DFT results

CdSiN₂ (space group I4̄2d, #122) (at 5 GPa) was studied in DFT (LDA), where its volume equals 11.1 Å³ per atom.
Within PET-MAD-S 1.6 (machine-learned potential), Cs₄BiAsSb₄ (space group Fmm2, #42) is found to have a volume of 49.0 Å³ per atom.